| Formula | Space group | System | Functional | E_vac − EF [eV] | lab value |
|---|---|---|---|---|---|
| MgTi5N6 | C2/m | (10-1) surface | DFT (r2SCAN) | 2.65 | - |
| Mn2Rh | Cmcm | (151) slab | DFT (r2SCAN) | 4.29 | - |
| Hf3Zr2Ni2 | Cmmm | (061) slab, spin-unpolarized | DFT (r2SCAN) | 3.92 | - |
| CuAl2-type iron hemiboride | - | (111) slab | DFT (r2SCAN) | 4.31 | Fe2B (I4/mcm): work function 3.3 eV |
| Mn5Ga2Al | I4/mmm | (100) slab | DFT (r2SCAN) | 4.47 | - |
| TaCo2B2 | C2/m | (311) slab | DFT (r2SCAN) | 4.47 | - |
| TlSc4S3 | P6_3/mmc | (10-12) slab | DFT (r2SCAN) | 3.43 | - |
| Y12Ni6Pb | Im-3 | (110) slab, spin-unpolarized | DFT (PBEsol) | 3.51 | - |
| SnVO4 | I41md | (100) surface | DFT (r2SCAN) | 5.37 | - |
| YNiSn3 | Pbcm | (101) surface, no spin | DFT (r2SCAN) | 3.90 | - |
| TbAgGa2 | Cmcm | (010) slab | DFT (r2SCAN) | 4.31 | - |
| Ti4Ni4Ge7 | I4/mmm | (301) slab, spin-unpolarized | DFT (PBEsol) | 4.63 | - |
| GdCoC | P42/mmc | (100) surface | DFT (r2SCAN) | 2.60 | - |
| TaCo2Al5 | I4/mmm | (114) surface, no spin | DFT (r2SCAN) | 4.69 | - |
| MnP-type iron(III) phosphide | - | (101) slab | DFT (r2SCAN) | 5.08 | - |
| ZrCoSi | Pnma | (201) slab | DFT (r2SCAN) | 3.89 | - |
| Hf3Cu4 | I4/mmm | (110) slab | DFT (r2SCAN) | 4.30 | - |
| Ti5Si4 | P41212 | (302) surface | DFT (r2SCAN) | 4.36 | - |
| AlTiN2 | P4/mmm | (110) slab | DFT (r2SCAN) | 2.43 | - |
| Zr5Sn4 | P6_3/mcm | (11-20) slab | DFT (r2SCAN) | 3.98 | - |
| BaGdPd2P2 | P6_3/mmc | (10-14) slab | DFT (r2SCAN) | 3.48 | - |
| Zr3Co | Cmcm | (041) surface | DFT (r2SCAN) | 3.46 | - |
| Heusler Co2TiGe | - | (211) slab | DFT (r2SCAN) | 3.90 | - |
| Sc5O7 | P-1 | (2-11) slab | DFT (r2SCAN) | 1.39 | - |
| Y2Ir2Ge | Immm | (101) slab | DFT (r2SCAN) | 3.17 | - |
| HfCuGeAs | P4/nmm | (102) surface | DFT (r2SCAN) | 4.17 | - |
| Co2ZrAl | Fm-3m | (331) surface | DFT (r2SCAN) | 3.72 | - |
| cubic Laves phase HfW2 | - | (331) slab | DFT (r2SCAN) | 3.80 | - |
| LaNiGe3 | Cmmm | (011) slab, spin-unpolarized | DFT (r2SCAN) | 3.56 | - |
| Ti3AlO | Cmcm | (130) slab | DFT (r2SCAN) | 3.91 | - |
| TiV5 | P-1 | (110) slab | DFT (PBEsol) | 3.98 | - |
| MnAl3 | I4/mmm | (111) slab | DFT (r2SCAN) | 4.25 | - |